Computed values

the reaction CCO* → C2* + O* on Mo(110) precovered with 10.7 O per nm², 1.12 nm² cell | harmonic transition-state theory on optB88-vdW//rev-vdW-DF2 (remark: the same calculation in rev-vdW-DF2 missed its lab check on clean surfaces' barriers; the layer has a lower arrangement that the search missed; the barrier may be too high, as the path starts above the reactants' lowest state; the layer rearranges into a higher form than its reference, and a lower one may exist) | log10 of the forward rate constant in s⁻¹ (200 °C): -11.8 | log10 of the forward rate constant in s⁻¹ (300 °C): -7.8 | log10 of the forward rate constant in s⁻¹ (400 °C): -4.9
CH3NH(a) → CH2NH(a) + H(a) on the Ru(0001) facet | harmonic transition-state theory on rev-vdW-DF2 (remark: this method missed its lab check on barriers) | log10 of the forward rate constant in s⁻¹ (200 °C): 8.7 | log10 of the forward rate constant in s⁻¹ (300 °C): 9.4 | log10 of the forward rate constant in s⁻¹ (400 °C): 9.9 | log10 of the backward rate constant in s⁻¹ (300 °C, per site at unit coverages): 6.6
decomposition of adsorbed Zn(C2H5)F to adsorbed ZnF and adsorbed C2H5 on the Ir(111) surface | harmonic transition-state theory on RPBE//rev-vdW-DF2 | log10 of the forward rate constant in s⁻¹ (200 °C): 6.0 | log10 of the forward rate constant in s⁻¹ (300 °C): 7.0 | log10 of the forward rate constant in s⁻¹ (400 °C): 7.8 | log10 of the backward rate constant in s⁻¹ (300 °C, per site at unit coverages): 1.0 | log10 of the reaction probability per collision from the gas (300 °C): -5.8
splitting of surface-bound RhO(Me-amd) into RhO and Me-amd adsorbates on the (111) face of rhodium, Me-amd: N,N'-dimethylacetamidinate | harmonic transition-state theory on optB88-vdW//rev-vdW-DF2 (remark: the same calculation in rev-vdW-DF2 missed its lab check on barriers) | log10 of the forward rate constant in s⁻¹ (200 °C): 7.3 | log10 of the forward rate constant in s⁻¹ (300 °C): 8.5 | log10 of the forward rate constant in s⁻¹ (400 °C): 9.3 | log10 of the backward rate constant in s⁻¹ (300 °C, per site at unit coverages): 11.3
transfer of one Cl atom from adsorbed SiClN(C(CH3)(NCH(CH3)2))(CH(CH3)2) to the Ni-terminated δ-Ni2Si(100) surface (cell axes b < a < c) to leave adsorbed SiN(C(CH3)(NCH(CH3)2))(CH(CH3)2) | harmonic transition-state theory on r2SCAN+rVV10//rev-vdW-DF2 (remark: the same calculation in rev-vdW-DF2 missed its lab check on barriers) | log10 of the forward rate constant in s⁻¹ (200 °C): 10.3 | log10 of the forward rate constant in s⁻¹ (300 °C): 10.7 | log10 of the forward rate constant in s⁻¹ (400 °C): 11.0
SiH2OH(ads) → SiH2(ads) + OH(ads) on Si-terminated t-WSi2(112) | harmonic transition-state theory on rev-vdW-DF2 (remark: this method missed its lab check on barriers) | log10 of the forward rate constant in s⁻¹ (200 °C): 12.2 | log10 of the forward rate constant in s⁻¹ (300 °C): 12.3 | log10 of the forward rate constant in s⁻¹ (400 °C): 12.4 | log10 of the backward rate constant in s⁻¹ (300 °C, per site at unit coverages): 8.4